the gas-phase dissociative ionization e⁻ + TiF(NMe2) → TiF + NMe2⁺ (rearranged) + 2 e⁻ by B2GP-PLYP-D3(BJ)//ωB97X-D3(BJ) (remark: not checked against measurements) -> 0 K thermochemical threshold energy 9.34 eV
gas-phase dissociative electron attachment e⁻ + PMe2(OtBu) → PMe2⁻ + OtBu by CCSD(T)//ωB97X-D3(BJ) (remark: not checked against measurements) -> 0 K thermochemical threshold energy 3.11 eV
gas-phase ion-pair formation e⁻ + P(NH2)(NHtBu)2 → P(NH2)(NHtBu)⁻ + NHtBu⁺ (rearranged) + e⁻ by B2GP-PLYP-D3(BJ)//ωB97X-D3(BJ) (remark: not checked against measurements) -> 0 K thermochemical threshold energy 7.70 eV
gas-phase dissociative ionization e⁻ + SiCl2(OSiMe3) → SiCl(OSiMe3)⁺ + Cl + 2 e⁻ by CCSD(T)//ωB97X-D3(BJ) (remark: not checked against measurements) -> 0 K thermochemical threshold energy 11.50 eV
dissociative ionization of gaseous PH2(NiPr2) into PH(NiPr2) + H⁺ + 2 e⁻ by electron impact by CCSD(T)//ωB97X-D3(BJ) (remark: not checked against measurements) -> 0 K thermochemical threshold energy 16.67 eV
gas-phase dissociative ionization e⁻ + La(iPr-fmd)3 → La(iPr-fmd)2 + iPr-fmd⁺ (rearranged) + 2 e⁻, iPr-fmd: N,N'-diisopropylformamidinato by B2GP-PLYP-D3(BJ)//ωB97X-D3(BJ) (remark: not checked against measurements) -> 0 K thermochemical threshold energy 10.75 eV
gas-phase dissociative ionization SnF(hmds) + e⁻ → SnF + hmds⁺ (rearranged) + 2 e⁻, hmds: bis(trimethylsilyl)amido by r²SCAN-D4//ωB97X-D3(BJ) (remark: not checked against measurements) -> 0 K thermochemical threshold energy 9.18 eV
the gas-phase dissociative ionization e⁻ + Si(iBu)Cl3 → Si(iBu)Cl2 + Cl⁺ + 2 e⁻ by CCSD(T)//ωB97X-D3(BJ) (remark: not checked against measurements) -> 0 K thermochemical threshold energy 17.67 eV
gas-phase dissociative electron attachment e⁻ + CoCp(CO)(CNMe) → Co(CO)(CNMe)⁻ + Cp, CNMe: methyl isocyanide by r²SCAN-D4//ωB97X-D3(BJ) (remark: not checked against measurements; the double hybrid and the other functionals disagree; a ground state's spin is unsure) -> 0 K thermochemical threshold energy 2.72 eV
ion-pair process e⁻ + Cr(CO)5(NH3) → [Cr(CO)5]⁻ + [NH3]⁺ + e⁻ (gas phase) by PBE0-D3(BJ)//ωB97X-D3(BJ) (remark: not checked against measurements) -> 0 K thermochemical threshold energy 9.03 eV
gas-phase dissociative electron attachment e⁻ + BMe2(SiMe3) → BMe2⁻ + SiMe3 by ωB97M-V//ωB97X-D3(BJ) (remark: not checked against measurements) -> 0 K thermochemical threshold energy 3.66 eV
gas-phase dissociative ionization e⁻ + SbCl3(NHMe2) → SbCl2(NHMe2) + Cl⁺ + 2 e⁻ by ωB97M-V//ωB97X-D3(BJ) (remark: not checked against measurements) -> 0 K thermochemical threshold energy 16.50 eV
gas-phase dissociative ionization e⁻ + MgCp(OtBu) → MgCp + OtBu⁺ (rearranged) + 2 e⁻ by PBE0-D3(BJ)//ωB97X-D3(BJ) (remark: not checked against measurements) -> 0 K thermochemical threshold energy 9.81 eV
the gas-phase dissociative electron attachment e⁻ + Co(vtms)(CO)2(NO) → Co(CO)2(NO)⁻ + SiMe3(vinyl), vtms: vinyltrimethylsilane by ωB97M-V//ωB97X-D3(BJ) (remark: not checked against measurements; spin-contaminated) -> 0 K thermochemical threshold energy -0.51 eV
gas-phase dissociative electron attachment e⁻ + MnCp(CO)2(PF3) → MnCp(CO)(PF3)⁻ + CO by B2GP-PLYP-D3(BJ)//ωB97X-D3(BJ) (remark: not checked against measurements; the double hybrid and the other functionals disagree; spin-contaminated) -> 0 K thermochemical threshold energy 1.98 eV
the gas-phase dissociative electron attachment e⁻ + ScPhCl2 → ScPhCl + Cl⁻ by ωB97M-V//ωB97X-D3(BJ) (remark: not checked against measurements) -> 0 K thermochemical threshold energy 1.65 eV
gas-phase dissociative electron attachment e⁻ + V(O)Et3 → VEt3⁻ (rearranged) + O by PBE0-D3(BJ)//ωB97X-D3(BJ) (remark: not checked against measurements) -> 0 K thermochemical threshold energy 5.45 eV
the gas-phase ion-pair formation e⁻ + CrO2(OiPr)2 → CrO(OiPr)2⁺ + O⁻ + e⁻ by ωB97M-V//ωB97X-D3(BJ) (remark: not checked against measurements; the double hybrid and the other functionals disagree) -> 0 K thermochemical threshold energy 10.79 eV
the gas-phase dissociative electron attachment e⁻ + SeMe(tBu) → Se(tBu)⁻ + CH3 by r²SCAN-D4//ωB97X-D3(BJ) (remark: not checked against measurements) -> 0 K thermochemical threshold energy 0.61 eV
the gas-phase dissociative electron attachment e⁻ + Ta(CH2SiMe3)Cl4 → TaCl4 + CH2SiMe3⁻ by B2GP-PLYP-D3(BJ)//ωB97X-D3(BJ) (remark: not checked against measurements) -> 0 K thermochemical threshold energy 1.98 eV
the gas-phase dissociative ionization e⁻ + La(NH2)(OiPr)2 → La(OiPr)2⁺ + NH2 + 2 e⁻ by r²SCAN-D4//ωB97X-D3(BJ) (remark: not checked against measurements) -> 0 K thermochemical threshold energy 8.30 eV
gas-phase dissociative ionization e⁻ + Bi(NMe2) → Bi + NMe2⁺ (rearranged) + 2 e⁻ by r²SCAN-D4//ωB97X-D3(BJ) (remark: not checked against measurements; a ground state's spin is unsure) -> 0 K thermochemical threshold energy 7.43 eV
gas-phase ion-pair formation e⁻ + P(NH2)(OtBu)2 → P(OtBu)2⁺ + NH2⁻ + e⁻ by r²SCAN-D4//ωB97X-D3(BJ) (remark: not checked against measurements) -> 0 K thermochemical threshold energy 8.68 eV
gas-phase dissociative ionization e⁻ + InCl3(OMe2) → InCl2(OMe2) + Cl⁺ + 2 e⁻ by CCSD(T)//ωB97X-D3(BJ) (remark: not checked against measurements) -> 0 K thermochemical threshold energy 16.89 eV
gas-phase ion-pair formation e⁻ + NbF5(OMe2) → NbF4(OMe2)⁺ + F⁻ + e⁻ by ωB97M-V//ωB97X-D3(BJ) (remark: not checked against measurements) -> 0 K thermochemical threshold energy 9.07 eV
gas-phase dissociative ionization e⁻ + SiCpCl3 → SiCl3 + Cp⁺ + 2 e⁻ by CCSD(T)//ωB97X-D3(BJ) (remark: not checked against measurements) -> 0 K thermochemical threshold energy 11.69 eV
gas-phase dissociative electron attachment e⁻ + Mg(NH2)(OtBu) → Mg(OtBu)⁻ + NH2 by CCSD(T)//ωB97X-D3(BJ) (remark: not checked against measurements) -> 0 K thermochemical threshold energy 2.29 eV
gas-phase ion-pair formation e⁻ + BMe2(hfac) → BMe2⁺ + hfac⁻ + e⁻, hfac: hexafluoroacetylacetonato by B2GP-PLYP-D3(BJ)//ωB97X-D3(BJ) (remark: not checked against measurements) -> 0 K thermochemical threshold energy 7.54 eV
gas-phase ion-pair formation e⁻ + Mg(OH)(Me-amd) → Mg(Me-amd)⁺ + OH⁻ + e⁻, Me-amd: N,N'-dimethylacetamidinato by B2GP-PLYP-D3(BJ)//ωB97X-D3(BJ) (remark: not checked against measurements) -> 0 K thermochemical threshold energy 8.93 eV
gas-phase ion-pair formation e⁻ + Mo(CO)5(NMe3) → Mo(CO)5⁻ + NMe3⁺ + e⁻ by r²SCAN-D4//ωB97X-D3(BJ) (remark: not checked against measurements) -> 0 K thermochemical threshold energy 6.65 eV
gas-phase dissociative ionization Pt(OH)(Me-amd) + e⁻ → Pt(OH)⁺ + Me-amd + 2 e⁻, Me-amd: N,N'-dimethylacetamidinato by ωB97M-V//ωB97X-D3(BJ) (remark: not checked against measurements) -> 0 K thermochemical threshold energy 12.85 eV
gas-phase dissociative ionization e⁻ + MgCp(SiH3) → Mg(SiH3)⁺ + Cp + 2 e⁻ by r²SCAN-D4//ωB97X-D3(BJ) (remark: not checked against measurements) -> 0 K thermochemical threshold energy 10.11 eV